{"compound": "V_Ge near the interface of a pseudomorphic Ge film on Si(001)", "system": "3.6 Å on the Ge side of interface 1, site bonded to 4 Ge atoms", "method": "TASK", "remark": "one site in one model; the same calculation in HSE06 missed its lab check", "thermodynamic transition level ε(-1/-2) relative to the Ge valence band maximum [eV]": 0.23}
{"compound": "bare monoclinic-phase ZrO2 (-111) substrate", "system": "N atom (bonded to H, C and Si, and to Zr of the surface; donating an H bond to O) of intact adsorbed SiH2(NHtBu)2, coverage = 0.75/nm2", "method": "r2SCAN ΔSCF on r2SCAN+rVV10 geometries", "remark": "not checked against measurements", "core-level N 1s binding-energy shift (relative to N bonded to H, C and Si in gaseous SiH2(NHtBu)2) [eV]": -0.40, "initial-state part of the N 1s shift (relative to N bonded to H, C and Si in gaseous SiH2(NHtBu)2) [eV]": 1.10, "final-state (screening) part of the N 1s shift (relative to N bonded to H, C and Si in gaseous SiH2(NHtBu)2) [eV]": -1.50}
{"compound": "amorphous indium gallium zinc oxide with an atomic ratio of In:Ga:Zn = 3:1:2", "system": "O atom (neighbours Zn at 1.98 Å (which has 4 O), Zn at 2.08 Å (4 O), In at 2.14 Å (6 O), In at 2.16 Å (6 O)), defect-free quenched configuration #6, spectral broadening 1 eV, measured ZnO peak used as the energy calibration standard", "method": "r2SCAN with a full core hole", "remark": "such values missed their lab check; a learned potential made the glass", "X-ray absorption onset E_onset at the O K edge (0.25 Mb criterion) [eV]": 532.01, "centroid energy of the O K-edge absorption spectrum between 528 and 548 eV [eV]": 538.18, "E_peak (O K-edge XAS, peak 1 of 3) [eV]": 533.8, "position of the 2nd of 3 oxygen K-edge absorption peaks [eV]": 535.4, "energy of the 3rd of 3 absorption maxima at the oxygen K edge [eV]": 538.8}
{"compound": "In_Si defect near the interface between amorphous SiO2 and the amorphous InGaZnO4 beneath it", "system": "z = 2.1 Å into a-SiO2 (z = 0 at interface 2), bonding neighbors: 4 O", "method": "DFT (r2SCAN)", "remark": "one site in one model; includes a wider rearrangement of the stack; involves a charge at which the stack's own anions bond to each other; not converged with the cell's size; the same calculation in HSE06 missed its lab check", "Fermi level above the amorphous InGaZnO4 VBM at which charge states +1 and -1 have equal formation energy [eV]": 0.23}
{"compound": "the reaction Hf(N(CH3)2)3* → Hf(N(CH3)2)2* + N(CH3)2* on Hf/N-terminated HfN(100)", "method": "rev-vdW-DF2", "Hf-N bond length in the transition state (breaking bond) [Å]": 3.33, "absolute value of the transition-state imaginary frequency, frozen slab [cm-1]": 137, "transition-state net Bader charge of the adsorbate [e]": -0.69, "ZPE correction to Ea,fwd [eV]": -0.02}
{"compound": "amorphous SiO2 with 4.1 OH per nm²", "system": "reaction O-H* + O-SiHMe2* → (O)2SiMe2* + H2 (later ligand exchange; following O-H* + SiH2Me2 → O-SiHMe2* + H2; the grafted Si is bonded to one O of the surface), 1.45 nm² cell", "method": "rev-vdW-DF2//r2SCAN+rVV10", "remark": "not checked against measurements; one patch of a glass that a learned potential made", "energy of reaction to the separated products [eV]": -0.56, "reaction energy, final state = products on the surface before desorption [eV]": -0.62, "ΔE_des of the gaseous product [eV]": 0.06}
{"compound": "monoclinic HfO2", "space_group": "P2_1/c, No. 14", "system": "complex of W at the Hf position and Sr at the Hf position, charge -2, spin 1, about C1 symmetry, nucleus: Hf with 7 O at 2.04 to 2.24 Å, 3.53 Å from the atom with the most spin", "method": "DD-PBE0 on HSE06 geometries", "site spin magnetisation (Voronoi-cell integration) [electrons]": 0.003}
{"compound": "hydroxylated α-Al2O3(0001) (15.3 bridging OH/nm²)", "system": "band of the O-H stretch of OH bonded to two Al (2 modes per cell) at the reacting site after the step O-H* + O-SiMe2(NMe2)* → (O)2SiMe2* + HNMe2 (earlier: SiMe2(NMe2)2 binds at O-H and loses NMe2 as HNMe2), 1.4 nm² supercell", "method": "DFT (PBEsol)", "remark": "such values missed their lab check in r2SCAN+rVV10; the product may have lower forms", "harmonic freq. (intensity-weighted avg.) [cm-1]": 3757}
{"compound": "rutile SnO2", "space_group": "P4_2/mnm, No. 136", "system": "Ca at the Sn position, charge 0, spin 1, about C2v symmetry, nucleus: Sn with 6 O at 2.00 to 2.13 Å, 2.13 Å from the atom with the most spin, mean of 2 alike", "method": "PBEsol on HSE06 geometries", "remark": "the isotropic part lacks core polarization", "isotropic component of the tin-119 hyperfine tensor [MHz]": 88.8, "anisotropic ¹¹⁹Sn hyperfine coupling constant b (A∥ = a + 2b) [MHz]": 1.73}
{"compound": "single Cs atom on freestanding monolayer 1H-WS2 with an O_S substitutional defect in the upper face", "system": "adatom binding site reached from the lower side", "method": "r2SCAN+rVV10", "q_Bader(Cs) [e]": 0.92, "shortest Cs-S distance [Å]": 3.38}
{"compound": "amorphous indium gallium zinc oxide with an atomic ratio of In:Ga:Zn = 1:1:4", "system": "O atom (bonded to 2 In and 2 Zn at 2.05 to 2.16 Å), pristine, quenched model 5", "method": "r2SCAN with semicore states", "remark": "such values missed their lab check; a learned potential made the glass", "C_Q (e²qQ/h) of ¹⁷O [MHz]": 2.71}
{"compound": "pristine Al(111)", "system": "ordered monolayer of the alcohol C4H10O (R-OH → RO* + ½ H2, R = butyl), 1-molecule cell, 4.84 molecules/nm²", "method": "rev-vdW-DF2", "remark": "not checked against measurements; a thicker slab binds a little more weakly", "per-molecule reaction energy ΔEr (from the uncoated surface and gaseous reactant, ΔEr < 0 favorable) [eV]": -1.39, "monolayer formation energy per unit area from the uncoated surface and the gas (negative if favourable) [eV/nm²]": -6.7}